Simulation summary

Calculations on Nb in place of one Ti atom 4.0 Å below the Al-terminated Al3Ti(110) surface with RPBE on rescaled rev-vdW-DF2 geometries (remark: the same calculation in rev-vdW-DF2 missed its lab check on pure metals) yield a substitution energy E_sub (Nb on the Ti site, elemental solid reference states) of -0.11 eV.